formula, theory, remark, energy of the S = 1/2 state relative to the S = 3/2 state [kJ mol⁻¹]
gaseous Ir(CH3O)2F4, ωB97M-V//ωB97X-D3(BJ), "the doublet is spin-contaminated, so the true gap may be twice this; strong spin-orbit coupling is left out", 21.6